formula  symmetry  case  functional  remark  result
Fe2CoB2  Immm  -  N12  -  near-Fermi-level density of states (DOS, window half-width ≈ 0.2 eV) 0.802 states/eV per atom; spin polarisation near the Fermi level -27.65 %; maximum spin magnetic moment on a single atom 1.583 μB
Ag3Ru4  R-3m  -  vdW-DF2  -  atomic volume 17 Å³/atom
Fe3CoN4  P-43m  biaxially strained by +1.5% in the (001) plane  HSE06 hybrid DFT  -  calculated bandgap 0.0 eV
TaMnPd6  P4/mmm  5 GPa  HSE06 hybrid DFT  -  calculated bandgap 0.0 eV
AgAu2AsTe4  I-42m  -  PET-MAD-S 1.6 (machine-learned potential)  -  heat of formation 0.0 eV atom⁻¹
C14H18Ag2Cl4N2  C2/m  biaxially strained by -1.5% in the (001) plane  rVV10  doubtful: the gap is so narrow that the bands may be inverted  electron effective mass 1.18 m_0
CaV2O6  P-31m  -  DFT (PBEsol)  -  hole effective mass (harmonic mean over directions) 1.420 m_0
Pt4Ni4Ga  I4/mmm  -  HSEsol  -  net magnetic moment μ 0.5 μB per atom
RePd5  Cmmm  -  RPA@r²SCAN  -  heat of formation 0.1 eV atom⁻¹
Co3Si  P63/mmc  +3% [1-100] uniaxial strain  r2SCAN meta-GGA  -  mean transverse strain ε_trans -0.729 %
Bi3SbSeTe5  Pm  biaxially strained by +0.5% in the (001) plane  MACE-MPA-0+D3(BJ) (machine-learned potential)  -  atomic volume 33 Å³/atom
Sn2TiTe2Se4  C2/m  biaxially strained by -3% in the (001) plane  rev-vdW-DF2  doubtful: it relaxed to a cell whose proportions differ from the given one's by over 8%  atomic volume 26 Å³/atom